crystal & space group & system & method & remark & transverse orbital magnetoresistance Δρ/ρ (averaged over three axes, with field times mean free path at 100 T nm) [%] & transverse orbital magnetoresistance Δρ/ρ (averaged over three axes, with field times mean free path at 1000 T nm) [%] & longitudinal orbital magnetoresistance Δρ/ρ (averaged over three axes, with field times mean free path at 100 T nm) [%] & longitudinal orbital magnetoresistance Δρ/ρ (averaged over three axes, with field times mean free path at 1000 T nm) [%] \\
\hline
orthorhombic As2 Sc3 & No. 62 & crystal structure from r2SCAN, cell edges b, a, c in order of increasing length & r2SCAN + Boltzmann transport with a constant mean free path & not checked against measurements & 1.3 & 46 & 0.47 & 15 \\
C15 CaPd$_2$ & - & crystal structure from r2SCAN & r2SCAN+SOC + Boltzmann transport with a constant mean free path & not checked against measurements & 2.3 & 78 & 1.4 & 32 \\
tetragonal Ge2 Pd2 Sr1 & No. 139 & crystal structure from r2SCAN & r2SCAN+SOC + Boltzmann transport with a constant mean free path & not checked against measurements & 1.2 & 35 & 0.66 & 16 \\
tetragonal B1 C2 Sc2 & No. 139 & crystal structure from r2SCAN & r2SCAN + Boltzmann transport with a constant mean free path & not checked against measurements & 0.71 & 16 & 0.31 & 9.0 \\
tetragonal Ca1 Si2 Zn2 & No. 139 & crystal structure from r2SCAN & PBEsol + Boltzmann transport with a constant mean free path & not checked against measurements & 3.1 & 78 & 1.5 & 22 \\
L12 Pt$_3$In & - & crystal structure from r2SCAN & r2SCAN + Boltzmann transport with a constant mean free path & not checked against measurements & 0.67 & 31 & 0.44 & 21 \\
monoclinic Au2 Ca5 & No. 15 & r²SCAN geometry, b < c < a setting & LAK + Boltzmann transport with a constant mean free path & not checked against measurements & 5.0 & 96 & 3.0 & 48 \\
orthorhombic Pt2 Ta1 & No. 63 & DFT structure at the r2SCAN level, a axis longest and c shortest & HSE06 + Boltzmann transport with a constant mean free path & not checked against measurements & 0.57 & 25 & 0.32 & 9.7 \\
ScOs2 & P63/mmc & r2SCAN structure & PBEsol + Boltzmann transport with a constant mean free path & not checked against measurements & 1.8 & 46 & 0.79 & 17 \\
tetragonal Ir2 La1 Si2 & No. 139 & crystal structure from r2SCAN & PBEsol + Boltzmann transport with a constant mean free path & not checked against measurements & 0.48 & 20 & 0.22 & 12 \\
cubic Laves phase Al$_2$Lu & No. 227 & crystal structure from r2SCAN & r2SCAN+SOC + Boltzmann transport with a constant mean free path & not checked against measurements & 1.4 & 43 & 0.98 & 24 \\
monoclinic Pd7 Se2 & No. 14 & crystal structure from r2SCAN, cell edges b, a, c in order of increasing length & HSE06 + Boltzmann transport with a constant mean free path & not checked against measurements & 3.4 & 71 & 2.2 & 38 \\
half-Heusler MgNiSb & - & crystal structure from r2SCAN & r2SCAN+SOC + Boltzmann transport with a constant mean free path & not checked against measurements & 0.49 & 18 & 0.48 & 15 \\
Hf2Au & I4/mmm & r2SCAN structure & r2SCAN + Boltzmann transport with a constant mean free path & not checked against measurements & 0.64 & 24 & 0.49 & 14 \\
hexagonal Cd1 Na2 Sn1 & No. 194 & crystal structure from r2SCAN & HSE06 + Boltzmann transport with a constant mean free path & not checked against measurements; its Fermi surface is small, so slight doping could change this greatly & 8.8 & 260 & 0.33 & 4.3 \\
hexagonal In1 Ni1 Y1 & No. 189 & crystal structure from r2SCAN & HSE06 + Boltzmann transport with a constant mean free path & not checked against measurements & 2.8 & 53 & 1.3 & 20 \\
hexagonal La7 Ni3 & No. 186 & crystal structure from r2SCAN & r2SCAN + Boltzmann transport with a constant mean free path & not checked against measurements & 6.0 & 120 & 3.0 & 38 \\
orthorhombic Pt1 Sn1 Sr1 & No. 62 & crystal structure from r2SCAN, cell edges b, a, c in order of increasing length & HSE06 + Boltzmann transport with a constant mean free path & not checked against measurements & 2.1 & 49 & 0.90 & 18 \\
KAu4Sn2 & I-4c2 & r2SCAN structure & PBEsol + Boltzmann transport with a constant mean free path & not checked against measurements & 5.1 & 87 & 2.0 & 26 \\
orthorhombic B4 Ta3 & No. 71 & structure optimized with r2SCAN, axes chosen so that c > b > a & PBEsol + Boltzmann transport with a constant mean free path & not checked against measurements & 1.7 & 40 & 0.95 & 18 \\
rhombohedral Ca1 Ir3 Si7 & No. 167 & crystal structure from r2SCAN & r2SCAN+SOC + Boltzmann transport with a constant mean free path & not checked against measurements & 1.9 & 46 & 0.79 & 20 \\
tetragonal Pd1 Sb3 Zr2 & No. 115 & crystal structure from r2SCAN & HSE06 + Boltzmann transport with a constant mean free path & not checked against measurements & 3.3 & 86 & 1.5 & 13 \\
tetragonal As1 Cu1 Hf1 Si1 & No. 129 & crystal structure from r2SCAN & PBEsol + Boltzmann transport with a constant mean free path & not checked against measurements & 2.5 & 94 & 1.5 & 46 \\
Ti2SnC MAX phase & P63/mmc & r2SCAN structure & r2SCAN+SOC + Boltzmann transport with a constant mean free path & not checked against measurements & 1.6 & 41 & 0.23 & 5.4 \\